First-principles data

Cs3RbS2 in P-4m2
functional: PBEsol+D3(BJ)
V/N: 39.4 A^3/atom